Relaxed structures from a DFT study of Sc at the coincidence interface of Cu(111) with bcc Ta(110)

They can include metastable forms and reference structures, such as a clean host or a free molecule. Learned potentials proposed many of the starting structures, and made any amorphous part.

A periodic cell (Cu97ScTa40), relaxed in r2SCAN with the first 24 atoms held:
138
Lattice="7.5846 4.379 0 -2.5282 8.7579 0 0.9129 1.7468 23.9855" pbc="T T T"
Ta 0.338 3.872 20.048
Ta 3.619 4.77 20.002
Ta 6.896 5.652 20.015
Ta 4.634 7.392 20.05
Ta -0.975 8.268 20.037
Ta 0.043 10.903 19.997
Ta 3.338 11.817 20.033
Ta 1.357 6.507 20.109
Ta 2.33 9.189 20.098
Ta 5.619 10.016 20.083
Cu 1.108 2.26 22.237
Cu 2.27 4.449 22.222
Cu 5.094 4.63 22.236
Cu 1.385 11.192 22.22
Cu 3.554 6.615 22.31
Cu 6.22 6.824 22.319
Cu 0.084 9.008 22.298
Cu 5.026 13.202 22.303
Cu 4.904 8.844 22.408
Cu 3.815 10.988 22.425
Cu 6.289 11.154 22.401
Cu 7.389 9.021 22.455
Cu 1.112 6.769 22.619
Cu 2.482 8.844 22.604
Cu 2.821 2.099 0.325
Cu 0.263 2.053 0.409
Cu 6.604 4.247 0.388
Cu 4.078 4.257 0.397
Cu -0.956 8.682 0.366
Cu 2.821 10.823 0.407
Cu 5.368 10.851 0.446
Cu 1.535 4.218 0.495
Cu 2.82 6.39 0.547
Cu 5.325 6.428 0.502
Cu 4.091 8.609 0.506
Cu 1.549 8.659 0.494
Cu -1.018 4.251 0.587
Cu 0.26 6.47 0.593
Cu 1.58 1.363 2.454
Cu 0.288 3.521 2.546
Cu 2.84 3.529 2.481
Cu 5.369 3.537 2.47
Cu 4.09 5.702 2.547
Cu 6.631 5.719 2.502
Cu 0.283 7.935 2.548
Cu 2.803 7.898 2.549
Cu 1.561 10.119 2.489
Cu 4.083 10.104 2.504
Cu 5.368 12.31 2.477
Cu -0.999 5.725 2.591
Cu 1.541 5.704 2.574
Cu 5.326 7.893 2.584
Cu 0.328 0.628 4.545
Cu 1.573 2.817 4.545
Cu 4.112 2.813 4.539
Cu 4.112 11.568 4.543
Cu 0.275 4.995 4.624
Cu 2.826 4.98 4.573
Cu 5.376 4.999 4.561
Cu -0.965 7.198 4.609
Cu 1.543 7.174 4.614
Cu 4.07 7.171 4.611
Cu 6.615 7.188 4.598
Cu 0.306 9.387 4.571
Cu 2.823 9.366 4.568
Cu 5.332 9.37 4.623
Cu 0.319 2.097 6.602
Cu 2.829 2.101 6.584
Cu 1.551 4.281 6.628
Cu 4.112 4.273 6.6
Cu 6.659 4.27 6.588
Cu 2.813 6.417 6.641
Cu 5.356 6.471 6.642
Cu 1.564 8.633 6.641
Cu 2.853 10.823 6.584
Cu 0.293 6.461 6.721
Cu 4.086 8.63 6.672
Cu -0.944 8.655 6.67
Cu 6.6 8.659 6.695
Cu 5.377 10.844 6.659
Cu 2.819 3.59 8.622
Cu 6.657 5.735 8.605
Cu 1.544 10.125 8.603
Cu 2.866 12.263 8.587
Cu 1.556 1.379 8.686
Cu 0.314 3.555 8.686
Cu 4.114 5.745 8.687
Cu 2.841 7.832 8.679
Cu 4.127 10.099 8.693
Cu 5.364 12.287 8.729
Cu 1.567 5.716 8.8
Cu -0.942 5.753 8.818
Cu 0.341 7.942 8.811
Cu 5.367 7.946 8.811
Cu 4.057 2.916 10.572
Cu 5.439 4.934 10.563
Cu 6.783 7.061 10.728
Cu 1.663 2.895 10.771
Sc 2.737 9.25 10.821
Cu 0.161 9.511 10.802
Cu 5.311 13.713 10.786
Cu 0.322 4.857 10.88
Cu 2.989 5.124 10.874
Cu -0.992 7.29 10.887
Cu 4.005 11.535 10.85
Cu 1.42 7.012 10.996
Cu 4.381 7.172 11.001
Cu 5.475 9.475 10.99
Ta 0.946 1.71 13.105
Ta 1.928 4.323 13.14
Ta 5.256 5.21 13.086
Ta 6.233 7.849 13.135
Ta 1.712 11.301 13.096
Ta 5.026 12.211 13.143
Ta -0.311 6.068 13.183
Ta 2.962 6.938 13.208
Ta 0.716 8.658 13.204
Ta 3.993 9.576 13.314
Ta 0.314 3.887 15.437
Ta 3.606 4.752 15.406
Ta 6.895 5.648 15.401
Ta -0.95 8.266 15.449
Ta 0.064 10.889 15.409
Ta 3.35 11.786 15.431
Ta 1.329 6.51 15.488
Ta 4.617 7.373 15.476
Ta 2.34 9.14 15.516
Ta 5.623 10.019 15.488
Ta 0.952 1.704 17.723
Ta 1.962 4.334 17.732
Ta 5.246 5.209 17.714
Ta 1.699 11.341 17.733
Ta -0.313 6.071 17.805
Ta 2.969 6.964 17.796
Ta 6.259 7.83 17.77
Ta 0.696 8.706 17.784
Ta 3.977 9.597 17.81
Ta 4.999 12.218 17.757

A periodic cell (Cu97ScTa40), relaxed in r2SCAN with the first 24 atoms held:
138
Lattice="7.5846 4.379 0 -2.5282 8.7579 0 0.9129 1.7468 23.9855" pbc="T T T"
Ta 0.338 3.872 20.048
Ta 3.619 4.77 20.002
Ta 6.896 5.652 20.015
Ta 4.634 7.392 20.05
Ta -0.975 8.268 20.037
Ta 0.043 10.903 19.997
Ta 3.338 11.817 20.033
Ta 1.357 6.507 20.109
Ta 2.33 9.189 20.098
Ta 5.619 10.016 20.083
Cu 1.108 2.26 22.237
Cu 2.27 4.449 22.222
Cu 5.094 4.63 22.236
Cu 1.385 11.192 22.22
Cu 3.554 6.615 22.31
Cu 6.22 6.824 22.319
Cu 0.084 9.008 22.298
Cu 5.026 13.202 22.303
Cu 4.904 8.844 22.408
Cu 3.815 10.988 22.425
Cu 6.289 11.154 22.401
Cu 7.389 9.021 22.455
Cu 1.112 6.769 22.619
Cu 2.482 8.844 22.604
Cu 2.822 2.075 0.332
Cu 0.266 2.029 0.403
Cu 4.082 4.234 0.39
Cu 6.605 4.22 0.385
Cu -0.955 8.657 0.371
Cu 2.821 10.797 0.408
Cu 5.369 10.824 0.449
Cu 1.535 4.193 0.493
Cu 2.818 6.364 0.546
Cu 5.326 6.403 0.499
Cu 1.543 8.636 0.5
Cu 4.091 8.578 0.501
Cu -1.014 4.226 0.59
Cu 0.262 6.446 0.603
Cu 1.586 1.319 2.452
Cu 0.296 3.476 2.546
Cu 2.853 3.494 2.475
Cu 5.375 3.491 2.467
Cu 4.09 5.658 2.544
Cu 6.636 5.673 2.488
Cu 2.793 7.856 2.545
Cu 4.083 10.043 2.497
Cu 1.563 10.075 2.5
Cu 5.372 12.259 2.474
Cu -0.998 5.675 2.604
Cu 1.543 5.658 2.584
Cu 5.326 7.845 2.584
Cu 0.279 7.886 2.571
Cu 0.337 0.56 4.524
Cu 1.615 2.764 4.525
Cu 4.125 2.757 4.55
Cu 5.382 4.934 4.538
Cu 4.116 11.469 4.513
Cu 0.284 4.919 4.638
Cu 2.836 4.932 4.6
Cu -0.976 7.118 4.636
Cu 1.538 7.107 4.631
Cu 4.045 7.118 4.594
Cu 6.626 7.118 4.579
Cu 0.307 9.323 4.588
Cu 2.82 9.296 4.583
Cu 5.333 9.285 4.645
Cu 0.383 2.034 6.538
Cu 4.133 12.891 6.519
Cu 2.885 2.019 6.613
Cu 4.141 4.217 6.619
Cu 5.323 6.404 6.573
Cu 2.861 10.719 6.597
Cu 1.586 4.204 6.65
Cu 0.288 6.358 6.718
Cu 2.805 6.37 6.706
Cu 1.563 8.536 6.665
Cu 4.068 8.54 6.723
Cu 6.621 8.534 6.713
Cu -0.963 8.571 6.679
Cu 5.36 10.711 6.699
Sc 6.672 5.636 8.642
Cu 2.845 12.117 8.59
Cu 0.39 3.504 8.741
Cu 2.865 3.503 8.654
Cu 4.069 5.67 8.742
Cu 1.62 9.933 8.656
Cu -0.854 10.054 8.672
Cu 5.395 12.112 8.743
Cu -0.926 5.604 8.814
Cu 1.579 5.653 8.836
Cu 0.321 7.793 8.771
Cu 5.361 7.89 8.806
Cu 4.089 9.984 8.809
Cu 2.841 7.795 8.869
Cu 1.568 11.421 10.555
Cu 5.423 4.718 10.691
Cu 0.244 9.339 10.728
Cu 1.696 2.778 10.802
Cu 5.411 13.604 10.837
Cu 0.337 4.806 10.927
Cu 3.028 4.976 10.915
Cu 6.791 7 10.869
Cu -0.994 7.145 10.863
Cu 5.44 9.334 10.946
Cu 4.009 11.354 10.881
Cu 1.475 6.993 10.987
Cu 4.326 7.123 10.962
Cu 2.69 9.168 10.976
Ta 0.932 1.751 13.132
Ta 5.242 5.316 13.133
Ta 1.724 11.384 13.08
Ta 1.911 4.367 13.17
Ta -0.319 6.133 13.188
Ta 2.953 6.991 13.202
Ta 6.233 7.934 13.207
Ta 0.728 8.722 13.155
Ta 3.978 9.627 13.196
Ta 4.985 12.254 13.158
Ta 3.597 4.794 15.431
Ta 6.891 5.689 15.422
Ta -0.951 8.303 15.439
Ta 0.07 10.924 15.4
Ta 3.339 11.819 15.423
Ta 0.317 3.93 15.462
Ta 1.328 6.555 15.487
Ta 4.6 7.427 15.48
Ta 2.336 9.186 15.476
Ta 5.613 10.061 15.479
Ta 0.955 1.718 17.725
Ta 1.961 4.353 17.745
Ta 5.243 5.224 17.729
Ta 1.7 11.353 17.723
Ta 4.996 12.232 17.749
Ta -0.314 6.094 17.804
Ta 2.964 6.985 17.793
Ta 6.255 7.849 17.773
Ta 0.695 8.723 17.775
Ta 3.975 9.612 17.795

A slab (Cu97ScTa40), relaxed in r2SCAN with the first 24 atoms held:
138
Lattice="7.5846 4.379 0 -2.5282 8.7579 0 0 0 34.55" pbc="T T F"
Ta 2.571 2.145 13.294
Ta 0.338 3.872 13.345
Ta 3.619 4.77 13.299
Ta 6.896 5.652 13.312
Ta 4.634 7.392 13.348
Ta -0.975 8.268 13.334
Ta 3.338 11.817 13.331
Ta 1.357 6.507 13.406
Ta 2.33 9.189 13.396
Ta 5.619 10.016 13.38
Cu 1.108 2.26 15.534
Cu 3.913 2.434 15.518
Cu 2.27 4.449 15.52
Cu 5.094 4.63 15.534
Cu 7.554 4.444 15.601
Cu 3.554 6.615 15.607
Cu 6.22 6.824 15.617
Cu 0.084 9.008 15.596
Cu -1.296 6.775 15.698
Cu 4.904 8.844 15.705
Cu 3.815 10.988 15.722
Cu -0.196 4.642 15.753
Cu 1.112 6.769 15.916
Cu 2.482 8.844 15.901
Ta 0.951 1.711 6.493
Ta 4.236 2.575 6.497
Ta 1.959 4.34 6.498
Ta 5.246 5.205 6.494
Ta -0.32 6.085 6.509
Ta 2.972 6.965 6.509
Ta 6.254 7.837 6.502
Ta 0.694 8.708 6.507
Ta 3.988 9.588 6.511
Ta 5 12.216 6.501
Ta 2.593 2.144 8.71
Ta 0.312 3.9 8.724
Ta 3.602 4.774 8.711
Ta 6.89 5.649 8.711
Ta 1.326 6.525 8.743
Ta 4.612 7.402 8.733
Ta -0.944 8.272 8.731
Ta 2.341 9.149 8.742
Ta 5.627 10.026 8.744
Ta 3.355 11.775 8.721
Ta 0.956 1.706 11.03
Ta 4.231 2.579 11.037
Ta 1.962 4.341 11.039
Ta 5.241 5.212 11.033
Ta -0.312 6.075 11.094
Ta 2.966 6.973 11.076
Ta 6.252 7.835 11.064
Ta 0.701 8.704 11.075
Ta 3.981 9.597 11.086
Ta 5.003 12.217 11.054
Cu 3.725 3.845 17.624
Cu -0.077 1.616 17.683
Cu 2.478 1.67 17.659
Cu 1.169 3.799 17.704
Cu 6.257 3.813 17.702
Cu 4.981 6.001 17.692
Cu -1.309 8.22 17.735
Cu 2.441 5.965 17.791
Cu 3.727 8.139 17.84
Cu 6.231 8.173 17.794
Cu 2.458 10.407 17.785
Cu 5.002 10.358 17.796
Cu -0.106 5.995 17.876
Cu 1.171 8.216 17.881
Cu 1.206 0.917 19.777
Cu -0.062 3.081 19.812
Cu 2.472 3.103 19.762
Cu 4.987 3.109 19.79
Cu 3.732 5.273 19.798
Cu 6.26 5.282 19.78
Cu 3.71 9.65 19.845
Cu 1.183 9.681 19.84
Cu 4.985 11.851 19.804
Cu -1.353 5.256 19.88
Cu 1.189 5.259 19.854
Cu 2.444 7.449 19.873
Cu 4.987 7.445 19.851
Cu -0.094 7.467 19.878
Cu 1.205 2.373 21.866
Cu 3.723 2.378 21.871
Cu -0.076 4.545 21.918
Cu 2.462 4.551 21.882
Cu 4.992 4.56 21.864
Cu 7.52 4.561 21.857
Cu -1.351 6.737 21.912
Cu 1.178 6.734 21.92
Cu 3.716 6.732 21.901
Cu 6.257 6.741 21.887
Cu -0.079 8.941 21.892
Cu 2.445 8.931 21.904
Cu 4.971 8.921 21.915
Cu 3.717 11.126 21.875
Cu -0.065 1.639 23.941
Cu 2.458 1.637 23.946
Cu 3.723 3.824 23.943
Cu 6.251 3.825 23.926
Cu 4.987 6.01 23.946
Cu -1.342 8.199 23.948
Cu 2.452 10.396 23.946
Cu 1.192 3.822 23.965
Cu -0.081 6.005 23.985
Cu 2.448 6.003 23.963
Cu 1.183 8.2 23.962
Cu 3.711 8.193 23.96
Cu 6.246 8.198 23.975
Cu 4.976 10.383 23.963
Cu 1.187 0.893 25.996
Cu 2.451 3.094 26.006
Cu 4.98 3.098 26.003
Cu 3.726 5.287 26.001
Cu 6.253 5.278 25.989
Cu -0.08 7.47 26.02
Cu 2.458 7.471 26.008
Cu 4.982 7.472 26.015
Cu 1.185 9.663 26.017
Cu 3.704 9.663 26.003
Cu 4.969 11.849 25.994
Cu -0.073 3.108 26.053
Cu -1.331 5.274 26.066
Cu 1.175 5.276 26.064
Cu 1.231 2.315 28.043
Cu 6.198 6.696 28.045
Cu 3.721 2.356 28.064
Cu 2.52 4.542 28.052
Cu 4.995 4.529 28.053
Cu 7.501 4.58 28.053
Cu 3.709 6.737 28.071
Cu -1.377 6.804 28.051
Cu 1.219 6.795 28.057
Cu -0.071 8.916 28.073
Cu 4.905 8.928 28.055
Cu 2.437 8.957 28.064
Cu 3.718 11.13 28.054
Sc -0.08 4.552 28.593

A slab (Cu97ScTa40), relaxed in r2SCAN with the first 24 atoms held:
138
Lattice="7.5846 4.379 0 -2.5282 8.7579 0 0 0 34.55" pbc="T T F"
Ta 2.571 2.145 13.294
Ta 0.338 3.872 13.345
Ta 3.619 4.77 13.299
Ta 6.896 5.652 13.312
Ta 4.634 7.392 13.348
Ta -0.975 8.268 13.334
Ta 3.338 11.817 13.331
Ta 1.357 6.507 13.406
Ta 2.33 9.189 13.396
Ta 5.619 10.016 13.38
Cu 1.108 2.26 15.534
Cu 3.913 2.434 15.518
Cu 2.27 4.449 15.52
Cu 5.094 4.63 15.534
Cu 7.554 4.444 15.601
Cu 3.554 6.615 15.607
Cu 6.22 6.824 15.617
Cu 0.084 9.008 15.596
Cu -1.296 6.775 15.698
Cu 4.904 8.844 15.705
Cu 3.815 10.988 15.722
Cu -0.196 4.642 15.753
Cu 1.112 6.769 15.916
Cu 2.482 8.844 15.901
Ta 0.95 1.711 6.494
Ta 4.236 2.576 6.497
Ta 1.959 4.341 6.498
Ta 5.245 5.207 6.495
Ta -0.32 6.086 6.509
Ta 2.971 6.966 6.508
Ta 6.253 7.838 6.502
Ta 0.694 8.709 6.507
Ta 3.988 9.589 6.51
Ta 4.999 12.216 6.501
Ta 2.593 2.144 8.711
Ta 0.312 3.901 8.725
Ta 3.601 4.774 8.712
Ta 6.89 5.649 8.712
Ta 1.325 6.526 8.744
Ta 4.611 7.402 8.733
Ta -0.945 8.272 8.731
Ta 2.341 9.149 8.742
Ta 5.626 10.026 8.744
Ta 3.355 11.776 8.721
Ta 0.956 1.707 11.03
Ta 4.232 2.579 11.036
Ta 1.962 4.342 11.04
Ta 5.24 5.213 11.033
Ta -0.312 6.076 11.094
Ta 2.966 6.974 11.076
Ta 6.252 7.835 11.064
Ta 0.701 8.704 11.075
Ta 3.982 9.598 11.086
Ta 5.001 12.217 11.054
Cu 3.726 3.842 17.622
Cu -0.077 1.615 17.684
Cu 2.477 1.668 17.66
Cu 1.167 3.799 17.702
Cu 6.256 3.813 17.703
Cu 4.981 6.002 17.691
Cu -1.311 8.218 17.737
Cu 2.442 5.965 17.79
Cu 3.727 8.138 17.842
Cu 6.232 8.173 17.795
Cu 2.457 10.407 17.788
Cu 5.001 10.359 17.796
Cu -0.107 5.994 17.876
Cu 1.173 8.217 17.878
Cu 1.205 0.914 19.781
Cu -0.062 3.079 19.812
Cu 2.469 3.104 19.756
Cu 4.989 3.106 19.796
Cu 3.736 5.268 19.79
Cu 6.262 5.28 19.784
Cu 3.71 9.65 19.847
Cu 1.183 9.678 19.844
Cu 4.984 11.851 19.808
Cu -1.354 5.256 19.878
Cu 1.189 5.259 19.853
Cu 2.447 7.449 19.875
Cu 4.989 7.444 19.853
Cu -0.088 7.469 19.872
Cu 1.202 2.368 21.863
Cu 3.715 2.38 21.86
Cu -0.079 4.543 21.912
Cu 2.462 4.548 21.876
Cu 4.996 4.552 21.873
Cu 7.52 4.555 21.87
Cu -1.34 6.744 21.898
Cu 1.183 6.735 21.922
Cu 3.721 6.718 21.892
Cu 6.255 6.737 21.892
Cu -0.074 8.937 21.899
Cu 2.448 8.929 21.908
Cu 4.971 8.921 21.916
Cu 3.719 11.122 21.884
Cu -0.069 1.627 23.944
Cu 2.451 1.637 23.942
Cu 3.717 3.822 23.942
Cu 2.434 10.4 23.941
Cu 1.19 3.813 23.951
Cu 6.254 3.805 23.958
Cu -0.068 6.005 23.971
Cu 2.455 5.994 23.957
Cu 4.99 5.989 23.954
Cu -1.328 8.201 23.957
Cu 1.198 8.202 23.984
Cu 3.715 8.166 23.957
Cu 6.234 8.195 23.981
Cu 5 10.393 23.955
Cu 1.181 0.925 26.014
Cu -0.059 3.066 26.024
Cu 2.463 3.101 26.017
Cu 4.953 3.155 26.023
Cu 1.204 5.24 26.022
Cu -1.266 5.252 26.047
Cu 3.714 5.306 26.02
Cu 6.262 5.258 26.018
Cu 2.397 7.413 26.044
Cu 5.032 7.41 26.041
Cu -0.086 7.455 26.034
Cu 1.111 9.652 26.03
Cu 5.016 11.899 26.035
Sc 3.712 9.654 26.22
Cu 3.754 2.343 28.057
Cu 1.212 2.355 28.072
Cu -0.049 4.533 28.088
Cu 2.47 4.544 28.069
Cu 4.985 4.575 28.069
Cu 7.516 4.562 28.083
Cu -1.371 6.714 28.075
Cu 1.168 6.717 28.083
Cu 6.273 6.73 28.082
Cu 3.718 6.767 28.067
Cu -0.093 8.91 28.075
Cu 2.41 8.899 28.317
Cu 5.02 8.899 28.315
Cu 3.716 11.158 28.317

A slab (Cu98ScTa40), relaxed in r2SCAN with the first 24 atoms held:
139
Lattice="7.5846 4.379 0 -2.5282 8.7579 0 0 0 34.55" pbc="T T F"
Ta 2.571 2.145 13.294
Ta 0.338 3.872 13.345
Ta 3.619 4.77 13.299
Ta 6.896 5.652 13.312
Ta 4.634 7.392 13.348
Ta -0.975 8.268 13.334
Ta 3.338 11.817 13.331
Ta 1.357 6.507 13.406
Ta 2.33 9.189 13.396
Ta 5.619 10.016 13.38
Cu 1.108 2.26 15.534
Cu 3.913 2.434 15.518
Cu 2.27 4.449 15.52
Cu 5.094 4.63 15.534
Cu 7.554 4.444 15.601
Cu 3.554 6.615 15.607
Cu 6.22 6.824 15.617
Cu 0.084 9.008 15.596
Cu -1.296 6.775 15.698
Cu 4.904 8.844 15.705
Cu 3.815 10.988 15.722
Cu -0.196 4.642 15.753
Cu 1.112 6.769 15.916
Cu 2.482 8.844 15.901
Sc 1.327 6.528 4.323
Ta 0.92 1.701 6.452
Ta 4.265 2.584 6.454
Ta 1.955 4.337 6.468
Ta 5.252 5.198 6.46
Ta 2.989 6.973 6.549
Ta 6.262 7.823 6.461
Ta 0.699 8.712 6.477
Ta 3.98 9.602 6.468
Ta 4.987 12.224 6.467
Ta -0.339 6.078 6.55
Ta 2.593 2.144 8.676
Ta 0.312 3.887 8.726
Ta 3.609 4.762 8.711
Ta 6.883 5.648 8.703
Ta 4.617 7.404 8.738
Ta -0.953 8.284 8.73
Ta 2.342 9.162 8.743
Ta 5.622 10.025 8.749
Ta 3.361 11.778 8.712
Ta 1.325 6.526 8.776
Ta 0.957 1.705 11.017
Ta 4.23 2.578 11.023
Ta 1.963 4.34 11.042
Ta 5.242 5.211 11.03
Ta -0.313 6.076 11.094
Ta 2.968 6.973 11.077
Ta 6.252 7.833 11.063
Ta 0.701 8.705 11.078
Ta 3.983 9.599 11.086
Ta 4.999 12.218 11.052
Cu 3.726 3.844 17.624
Cu -0.076 1.615 17.683
Cu 2.477 1.67 17.659
Cu 1.169 3.799 17.703
Cu 6.256 3.813 17.702
Cu 4.982 6.001 17.691
Cu -1.309 8.219 17.736
Cu 2.443 5.965 17.79
Cu 3.728 8.139 17.841
Cu 6.231 8.173 17.793
Cu 2.457 10.407 17.786
Cu 5.001 10.359 17.796
Cu -0.106 5.995 17.875
Cu 1.171 8.217 17.881
Cu 1.206 0.915 19.778
Cu -0.06 3.08 19.808
Cu 2.473 3.102 19.762
Cu 4.988 3.108 19.794
Cu 3.735 5.273 19.797
Cu 6.262 5.281 19.782
Cu 1.183 9.68 19.844
Cu 3.709 9.65 19.846
Cu 4.984 11.851 19.805
Cu -1.353 5.257 19.877
Cu 1.191 5.259 19.85
Cu 2.447 7.449 19.873
Cu 4.989 7.444 19.851
Cu -0.092 7.467 19.877
Cu 1.206 2.369 21.861
Cu 3.725 2.378 21.875
Cu -0.074 4.544 21.906
Cu 2.466 4.552 21.878
Cu 4.996 4.56 21.869
Cu 7.521 4.559 21.862
Cu -1.351 6.739 21.908
Cu 1.182 6.734 21.917
Cu 3.72 6.733 21.903
Cu 6.258 6.739 21.886
Cu -0.077 8.939 21.895
Cu 2.447 8.931 21.907
Cu 4.972 8.922 21.912
Cu 3.718 11.126 21.881
Cu -0.062 1.63 23.94
Cu 2.461 1.635 23.946
Cu 1.198 3.817 23.95
Cu 3.728 3.823 23.946
Cu 6.254 3.822 23.941
Cu -0.079 6.003 23.969
Cu 2.455 6.003 23.961
Cu 4.989 6.006 23.953
Cu -1.338 8.199 23.955
Cu 1.186 8.196 23.965
Cu 3.713 8.192 23.966
Cu 6.246 8.193 23.963
Cu 2.455 10.39 23.953
Cu 4.977 10.384 23.963
Cu 1.194 0.904 26.008
Cu -0.071 3.091 26.01
Cu 2.459 3.094 26.009
Cu 4.987 3.094 26.007
Cu -1.342 5.279 26.022
Cu 1.189 5.279 26.017
Cu 3.721 5.282 26.013
Cu 6.252 5.282 26.006
Cu -0.077 7.47 26.021
Cu 2.45 7.468 26.021
Cu 4.981 7.469 26.018
Cu 1.19 9.661 26.014
Cu 3.715 9.659 26.018
Cu 4.982 11.85 26.012
Cu 1.192 2.366 28.05
Cu 3.72 2.366 28.052
Cu -0.075 4.553 28.058
Cu 2.455 4.554 28.054
Cu 4.985 4.555 28.05
Cu 7.512 4.555 28.051
Cu -1.34 6.743 28.061
Cu 1.188 6.743 28.062
Cu 3.717 6.743 28.059
Cu 6.247 6.744 28.053
Cu -0.074 8.934 28.057
Cu 2.452 8.933 28.061
Cu 4.98 8.932 28.061
Cu 3.718 11.123 28.055
